Compound  Space group  Method  Longitudinal speed of sound in a polycrystal [km/s]  Transverse speed of sound in a polycrystal [km/s]  Elastic Debye temperature [K]
cubic ZnPo  Fm-3m  GAM  2.376  1.145  123.3
cubic Co-In compound CoIn4  Im-3m  PET-OMat-S (machine-learned potential)  3.582  1.857  216.4